When Al7Cu in C2/m (-2.4% biaxial strain in the (001) plane) is calculated with DFT-PBEsol, the volume is 15.1 Å³ per atom.